DFT results

formula	space group	system	theory	result
ZrTa2TiSi4	Pmmm	at 6 GPa	DFT-PBEsol	lattice parameter a 3.585 Å; b-axis length 4.484 Å; unit-cell parameter c 7.487 Å; volumetric mass density 8.461 g cm⁻³; mean nearest-neighbour (NN) spacing 2.570 Å; smallest first-neighbour distance of tantalum 2.571 Å
ScInO<sub>3</sub>	R-3c, rhombohedral	-	DFT-r2SCAN	lattice parameter a 5.509 Å; unit-cell parameter c 14.06 Å; volumetric mass density 5.601 g cm⁻³; mean nearest-neighbour (NN) spacing 2.052 Å